DFT results

Formula	System	Functional	Remark	Result
amorphous Ga-Zn oxide (Ga:Zn = 1:5)	Zn atom (neighbours O at 1.95, 2.00, 2.01 and 2.02 Å; nearest metal Ga at 2.84 Å; 4.79 Å from the defect) at an O vacancy (charge +1; the missing O was bonded to 1 Ga and 2 Zn; nearest metals Ga at 1.7 Å, Zn at 1.9 Å, Zn at 2.3 Å, Zn at 3.3 Å and Zn at 3.6 Å)	HSE06 on r²SCAN geometries	a learned potential made the glass; the structure isn't a minimum in HSE06; this form is never the stable one in HSE06	net s spin on the atom (in its PAW sphere) 0.002 electrons; net p spin on the atom (in its PAW sphere) 0.002 electrons; net d spin on the atom (in its PAW sphere) 0.002 electrons
scission of surface-bound W(C2H5)F2 into surface-bound WF2 and C2H5 on W(110)	-	RPBE//rev-vdW-DF2	-	activation barrier from the adsorbed reactant 0.63 eV
the reaction AlH(CH3)I* → AlHI* + CH3* on Al-terminated Al3Ta(110)	-	rev-vdW-DF2	this method puts whole depositions too far uphill	reaction energy (each species adsorbed separately) 0.68 eV
fluorinated bixbyite In2O3(111) at a bridging F coverage of 3.4 nm⁻²	etch step *InF + *O + HF(g) + H2O(g) → *InF-F + *O-H + H2O(g) (HF splitting its H-F bond over InF and O, with H2O as the proton's relay), at a site with one In that starts bonded to O at 2.15, O at 2.16, O at 2.20, O at 2.25, O at 2.27 and F at 2.28 Å, 1.78 nm² cell	rev-vdW-DF2//r²SCAN+rVV10	not checked against measurements; other bonds change too; the path is probably at a poor site; the product isn't quite the equation's	reaction energy (from the separated reactants to the separated products) -0.91 eV; reaction energy (from the separated reactants to the adsorbed products, before desorption) -1.40 eV; desorption energy of the gaseous product 0.49 eV